First-principles data

Within r2SCAN+rVV10, Cl6 Rb2 Sn1 [Fm3̄m] is found to have a centroid of the Rb-projected phonon DOS of 61 cm-1, a centroid of the Sn-projected phonon DOS of 161 cm-1 and a centroid of the Cl-projected phonon DOS of 165 cm-1.
B1 O5 Si1 Y1 [P3₁] was studied in DFT-r2SCAN, where its centroid of the Y-projected phonon DOS equals 168 cm-1, its centroid of the Si-projected phonon DOS equals 601 cm-1, its centroid of the B-projected phonon DOS equals 853 cm-1 and its centroid of the O-projected phonon DOS equals 535 cm-1.